Simulation summary

gaseous SiMe3(tBu), name: (tert-butyl)trimethylsilane
functional: G0W0@ωB97X-D3(BJ)//ωB97X-D3(BJ)
remark: not checked against measurements
binding energy of occupied level 12, counted from the highest, with levels of like energy grouped: 22.0 eV
binding energy of occupied level 13, counted from the highest, with levels of like energy grouped: 22.8 eV
binding energy of occupied level 14, counted from the highest, with levels of like energy grouped: 25.1 eV

gaseous SiH(NHtBu), name: (tert-butylamido)hydridosilicon
functional: G0W0@ωB97X-D3(BJ)//ωB97X-D3(BJ)
remark: not checked against measurements
binding energy of occupied level 12, counted from the highest, with levels of like energy grouped: 22.6 eV
binding energy of occupied level 13, counted from the highest, with levels of like energy grouped: 24.5 eV
binding energy of occupied level 14, counted from the highest, with levels of like energy grouped: 27.8 eV